LDA run on BeS₄Zn₃ (P-4m2, No. 115) finished: hole conductivity effective mass (directional harmonic mean) = 0.403 m_e
LAK run on KLiMgS₂ (I-4m2, No. 119) finished: hole conductivity effective mass (directional harmonic mean) = 1.241 m_e
PBEsol run on Au₃Cl₃Cs₃K₂Rb (Cm, No. 8) (remark: doubtful) finished: hole conductivity effective mass (directional harmonic mean) = 3.409 m_e
r2SCAN run on AsClSr₂ (R-3m, No. 166) finished: hole conductivity effective mass (directional harmonic mean) = 0.709 m_e
rVV10 run on ClSTl₃ (C2/m, No. 12) finished: hole conductivity effective mass (directional harmonic mean) = 0.474 m_e, VRH shear modulus G = 6.27 GPa, modulus of elasticity (Hill average) = 17.26 GPa, polycrystalline Poisson's ratio ν (Hill average) = 0.376, longitudinal wave speed c_L in a polycrystal = 2.087 km s⁻¹
HSE12s run on Br₈CaSr₃ (I4/mmm, No. 139) (remark: doubtful) finished: hole conductivity effective mass (directional harmonic mean) = 0.791 m_e
TPSS run on Ag₂MgSe₄Sn (I-42m, No. 121) (remark: doubtful: the gap is so narrow that the bands may be inverted) finished: hole conductivity effective mass (directional harmonic mean) = 0.147 m_e
rev-vdW-DF2 run on Br₆Ga₂Ra (R3, No. 146) finished: hole conductivity effective mass (directional harmonic mean) = 2.362 m_e
rev-vdW-DF2 run on Ti2Pt2GeSi (R3m) finished: hole conductivity effective mass (directional harmonic mean) = 0.705 m_e
r2SCAN run on Cl₂HK (C2/c, No. 15) (remark: doubtful) finished: hole conductivity effective mass (directional harmonic mean) = 2.093 m_e
PBEsol run on BeS₃Te₂Zn₄ (R3m, No. 160) finished: hole conductivity effective mass (directional harmonic mean) = 0.271 m_e, VRH shear modulus G = 29.52 GPa, modulus of elasticity (Hill average) = 76.91 GPa, elastic stiffness coefficient c11 = 105.3 GPa, elastic stiffness coefficient c12 = 44.83 GPa
LDA run on BrClS₂Sn₃ (Cm, No. 8) (remark: doubtful: it relaxed to a cell whose proportions differ from the given one's by over 8%) finished: hole conductivity effective mass (directional harmonic mean) = 0.343 m_e
MS0 run on MoSe₆W (P4/n, No. 85) finished: hole conductivity effective mass (directional harmonic mean) = 1.874 m_e
HSE06 run on Ag₃PS₄ (I-42m, No. 121) (remark: doubtful) finished: hole conductivity effective mass (directional harmonic mean) = 0.743 m_e
AM05 run on HfMgO₃ (R-3, No. 148) (remark: doubtful) finished: hole conductivity effective mass (directional harmonic mean) = 2.118 m_e
GAM run on BaO₆SbScSr (Cm, No. 8) (remark: doubtful) finished: hole conductivity effective mass (directional harmonic mean) = 1.422 m_e
OFR2 run on Ba2HfZrSi2O10 (P-1) (remark: doubtful) finished: hole conductivity effective mass (directional harmonic mean) = 2.041 m_e
r2SCAN run on KLiTl2O2 (Cm) finished: hole conductivity effective mass (directional harmonic mean) = 1.556 m_e
AM05 run on Cs₃H₄K (Cmmm, No. 65) (remark: doubtful) finished: hole conductivity effective mass (directional harmonic mean) = 0.726 m_e
r2SCAN run on Cs3F2Br (P-3m1) finished: hole conductivity effective mass (directional harmonic mean) = 2.563 m_e
PBEsol run on CaLuLiS3 (C2/m) finished: hole conductivity effective mass (directional harmonic mean) = 0.572 m_e, VRH shear modulus G = 39.64 GPa, modulus of elasticity (Hill average) = 98.48 GPa, polycrystalline Poisson's ratio ν (Hill average) = 0.242, longitudinal wave speed c_L in a polycrystal = 5.119 km s⁻¹
r2SCAN run on CdCsNaS₄Sn (I-4, No. 82) finished: hole conductivity effective mass (directional harmonic mean) = 1.119 m_e
HSE12 run on Cl₂FHSr₂ (P-4m2, No. 115) (remark: doubtful) finished: hole conductivity effective mass (directional harmonic mean) = 1.722 m_e
PBEsol run on Br₄KRb₂Tl (P2/m, No. 10) (remark: doubtful: two programs disagree under PBEsol) finished: hole conductivity effective mass (directional harmonic mean) = 1.716 m_e
HSE06 run on Au₂Br₂CsF₄Rb (Cm, No. 8) (remark: doubtful) finished: hole conductivity effective mass (directional harmonic mean) = 2.806 m_e
LAK run on K2PbZnF6 (Fm-3m) finished: hole conductivity effective mass (directional harmonic mean) = 0.858 m_e
r²SCAN+SOC run on PS₂Sb₂ (C2/m, No. 12) finished: hole conductivity effective mass (directional harmonic mean) = 0.427 m_e
MS1 run on BaCsF₆FrSr (F-43m, No. 216) (remark: doubtful) finished: hole conductivity effective mass (directional harmonic mean) = 1.617 m_e
rVV10 run on Ga₂In₂S₃Se (Cm, No. 8) finished: hole conductivity effective mass (directional harmonic mean) = 0.188 m_e, VRH shear modulus G = 16.33 GPa, modulus of elasticity (Hill average) = 41.73 GPa, polycrystalline Poisson's ratio ν (Hill average) = 0.278
r2SCAN run on Fr₃STe (P-6, No. 174) finished: hole conductivity effective mass (directional harmonic mean) = 1.324 m_e, frequency of the highest optical mode at Γ in the computed cell = 466.0 1/cm
r2SCAN run on RbTlO (R3m) (remark: doubtful) finished: hole conductivity effective mass (directional harmonic mean) = 2.161 m_e
PBEsol run on AsB₄P₂Sb (P-4m2, No. 115) finished: hole conductivity effective mass (directional harmonic mean) = 0.250 m_e, VRH shear modulus G = 126.4 GPa, modulus of elasticity (Hill average) = 292.9 GPa, elastic stiffness coefficient c11 = 329.5 GPa, elastic stiffness coefficient c12 = 24.86 GPa